Co5Be3GeSi in R3m
functional: DFT (r2SCAN)
remark: the magnetic order is undecided
largest atomic magnetic moment: 0.47 μ_B
saturation magnetic polarisation Js: 0.00 T
abs(P(EF)): 0.00 %
FM stabilisation energy against the most favourable competing order: -2 meV per magnetic atom